According to HSE06, Zn6SeS5 in P31m (remark: doubtful: it includes the strain energy of another functional's geometry) has a ZnS–ZnSe mixing energy (P63mc endmembers as reference) of 3.659 meV atom⁻¹.